Calculated properties

r2SCAN predicts that Ta3SiN4 (Pm-3m) has a field gradient Vzz (Ta) of 3.03 ×10²¹ V/m², a field gradient's asymmetry (Ta) of 0.00, a quadrupole coupling size (Ta) of 233 MHz, a highest NQR line (Ta) of 49.8 MHz and a field gradient Vzz (Si) of 0.00 ×10²¹ V/m².
r2SCAN predicts that Cm₅O₄(SeO₃)₂Cl₃ (C2/m) has a field gradient Vzz (Se) of -36.1 ×10²¹ V/m² and a field gradient's asymmetry (Se) of 0.10.